First-principles data

Ga4CO4 in I-4, +1% uniaxial strain along [110] by r2SCAN+D3(BJ) -> mean electronic relative permittivity 4.092, long-wavelength refractive index (mean over directions) 2.023
orthorhombic Cd₅ZnS₄Se₂ in Pmm2, #25 by DFT (PBEsol) (remark: doubtful) -> mean electronic relative permittivity 6.905, long-wavelength refractive index (mean over directions) 2.628
tetragonal Li₂NaAuO in P4/mmm, #123 by SOGGA11 (remark: doubtful) -> mean electronic relative permittivity 10.33, long-wavelength refractive index (mean over directions) 3.214
trigonal CsYSnCl₆ in P312, #149 by r2SCAN meta-GGA -> mean electronic relative permittivity 2.726, long-wavelength refractive index (mean over directions) 1.651, birefringence (extraordinary less ordinary index) -0.150
NaLi2V3O6 in Cm by DFT (PBEsol) (remark: doubtful) -> mean electronic relative permittivity 10.23, long-wavelength refractive index (mean over directions) 3.198
Cd2Hg2ZnS5 in R3m by r2SCAN+D4 (remark: doubtful) -> mean electronic relative permittivity 7.108, long-wavelength refractive index (mean over directions) 2.666
tetragonal CsNa₂TaS₄ in I-42m, #121 by DFT (PBEsol) -> mean electronic relative permittivity 3.907, long-wavelength refractive index (mean over directions) 1.977, birefringence (extraordinary less ordinary index) 0.037
monoclinic scandium orthoniobate in P2₁/c, #14 by DFT (PBEsol) -> mean electronic relative permittivity 5.887, long-wavelength refractive index (mean over directions) 2.426
orthorhombic Mg₂ZrO₄ in Pbam, #55 by DFT (PBEsol) -> mean electronic relative permittivity 3.863, long-wavelength refractive index (mean over directions) 1.966
orthorhombic BiSbIn₂O₆ in Pmn2₁, #31 by r2SCAN meta-GGA -> mean electronic relative permittivity 5.537, long-wavelength refractive index (mean over directions) 2.353
monoclinic SnCdS₂ in C2, #5 by DFT (PBEsol) (remark: doubtful) -> mean electronic relative permittivity 11.79, mean lattice thermal conductivity at 300 K 1.944 W/(m K), mean lattice thermal conductivity at 300 K with a single isotope of each element 1.955 W/(m K), long-wavelength refractive index (mean over directions) 3.433
CsICl2 in P63/mmc by r2SCAN+D4 -> mean electronic relative permittivity 2.349, long-wavelength refractive index (mean over directions) 1.533, birefringence (extraordinary less ordinary index) 0.365 [observed: CsICl2 (R-3m): refractive index 1.611 (at 589 nm, in the basal plane)]
orthorhombic GaAl₃P₃As in Amm2, #38 by DFT (PBEsol) (remark: doubtful) -> mean electronic relative permittivity 9.282, long-wavelength refractive index (mean over directions) 3.047
Bi2O2S in Pnnm by r2SCAN meta-GGA -> mean electronic relative permittivity 9.201, long-wavelength refractive index (mean over directions) 3.033
rhombohedral BaSr₂Y₄O₉ in R3, #146 by r2SCAN meta-GGA -> mean electronic relative permittivity 3.722, long-wavelength refractive index (mean over directions) 1.929, birefringence (extraordinary less ordinary index) 0.015
monoclinic CsNaNb₂O₆ in Pm, #6 by DFT-LDA -> mean electronic relative permittivity 4.356, long-wavelength refractive index (mean over directions) 2.087
tetragonal MgAs₂ in I4₁22, #98 by DFT (PBEsol) (remark: doubtful) -> mean electronic relative permittivity 12.05, long-wavelength refractive index (mean over directions) 3.472
orthorhombic SrPb₃S₄ in Cmmm, #65 by r2SCAN meta-GGA (remark: doubtful) -> mean electronic relative permittivity 9.870, long-wavelength refractive index (mean over directions) 3.142
monoclinic Rb₂HfF₄Cl₂ in C2/m, #12 by r2SCAN+D3(BJ) -> mean electronic relative permittivity 2.307, long-wavelength refractive index (mean over directions) 1.519
B-ditantalum pentoxide, under 3 GPa by SOGGA -> mean electronic relative permittivity 5.759, long-wavelength refractive index (mean over directions) 2.400 [observed: Ta2O5 (phase not stated) at ambient pressure: electronic permittivity 4.84 (from refractive index squared), refractive index 2.24 (single crystal, at 514.5 nm)]
cubic HgZn₃S₄ in P-43m, #215 by DFT (PBEsol) (remark: doubtful) -> mean electronic relative permittivity 6.997, long-wavelength refractive index (mean over directions) 2.645
BaSrCaWO6 in Cm by r2SCAN meta-GGA -> mean electronic relative permittivity 4.085, long-wavelength refractive index (mean over directions) 2.021
orthorhombic GaAl₂P₂N in Imm2, #44 by DFT (PBEsol) (remark: doubtful) -> mean electronic relative permittivity 9.471, mean lattice thermal conductivity at 300 K 22.70 W/(m K), mean lattice thermal conductivity at 300 K with a single isotope of each element 22.99 W/(m K), long-wavelength refractive index (mean over directions) 3.077
orthorhombic CaMg₂Se₃ in Immm, #71 by r2SCAN+D4 -> mean electronic relative permittivity 5.594, long-wavelength refractive index (mean over directions) 2.365